{"compound": "bare Rh(111)", "system": "reaction SiH3* → SiH2* + H* (further dissociation; following SiH4 → SiH3* + H*; the grafted Si is bonded to three Rh of the surface), 0.99 nm² cell", "method": "r2SCAN+rVV10", "remark": "not checked against measurements; a ligand had already left the adsorbed group, unlike in the equation; r2SCAN+rVV10's magnetism here may be an artefact; the starting fragment isn't quite the equation's", "reaction energy [eV]": 0.19, "reaction energy for forming the product at the most favorable site found [eV]": 0.03}
{"compound": "amorphous SiO2 with 4.1×10¹⁴ OH/cm²", "system": "reaction PhCOOH → C7H5O2* + H* (by O-H scission, opening one of the surface's Si-O bonds; PhCOOH = benzoic acid), A = 1.45 nm² per cell", "method": "HSE06-D3(BJ)//r2SCAN+rVV10", "remark": "not checked against measurements; one patch of a glass that a learned potential made; the slab has a lower form", "reaction energy from the separated reactants to the adsorbed products [eV]": -0.62}
{"compound": "reaction MoH(EtCp)2* → Mo(EtCp)2* + H* on Mo(110)", "method": "rev-vdW-DF2", "remark": "this method puts whole depositions too far uphill", "reaction energy with each species adsorbed separately [eV]": -0.23}
{"compound": "the reaction SiH4* → SiH3* + H* on Ru(0001) precovered with 7.9 O per nm²", "system": "1.02 nm² cell", "method": "RPBE//rev-vdW-DF2", "remark": "not checked against measurements; it may split as it lands", "reaction energy with each species adsorbed separately [eV]": -0.10}
{"compound": "elementary step CH3* + O* → CH2* + OH* on Cu(111)", "method": "RPBE//rev-vdW-DF2", "remark": "not checked against measurements", "reaction energy with each species adsorbed separately [eV]": 0.30}
{"compound": "bond scission of adsorbed SiHCl that gives SiH* and Cl* on iridium (111)", "method": "RPBE//rev-vdW-DF2", "remark": "not checked against measurements", "reaction energy with each species adsorbed separately [eV]": -0.06}
{"compound": "otherwise clean Si(001)-2×1 in which the first atom's dimer partner is one As atom", "system": "reaction Cl* + H* → HCl(g) (recombinative desorption) at neighbouring atoms of two dimers in one row (Si-Cl and Si-H), A = 2.36 nm² per surface cell", "method": "RPBE//r2SCAN+rVV10", "remark": "not checked against measurements", "reaction energy to the separated products [eV]": 2.42, "surface reaction energy excluding product desorption [eV]": 2.75, "desorption energy E_des (gaseous product) [eV]": -0.33}
{"compound": "reaction TiCl4(a) → TiCl3(a) + Cl(a) on Al-terminated γ-TiAl(110)", "method": "RPBE//rev-vdW-DF2", "remark": "this method puts whole depositions too far uphill; may include the slab's own magnetism", "reaction energy with each species adsorbed separately [eV]": 0.31}
{"compound": "reaction Ru(tmm)(CO)3* → Ru(tmm)(CO)2* + CO* on Ru/Si-terminated CsCl-type RuSi(110)", "system": "tmm: trimethylenemethane", "method": "RPBE//rev-vdW-DF2", "remark": "this method puts whole depositions too far uphill", "reaction energy with each species adsorbed separately [eV]": -1.36}
{"compound": "SiF3I* → SiF2I* + F* on Ni/Si-terminated NiSi(111)", "method": "rev-vdW-DF2", "remark": "not checked against measurements", "reaction energy with each species adsorbed separately [eV]": -1.28}
{"compound": "AlN(0001) with θ(NH2) = 0.75 and θ(NH3) = 0.25 on top-layer Al, holding the chemisorbed fragment from N-H* + MoF6 → N-MoF5* + HF", "system": "reaction MoF5* + H2 → MoHF4* + HF, A = 1.00 nm² per cell", "method": "ωB97M-V//r2SCAN+rVV10", "remark": "not checked against measurements; the adsorbed by-product has given its proton to another atom; the polar slab has an unscreened field; the precursor's own reaction is doubtful; the reference surface relaxed to a lower form", "reaction energy from the separated reactants to the adsorbed products [eV]": 0.74, "desorption energy E_des of the gas-phase product [eV]": 0.01}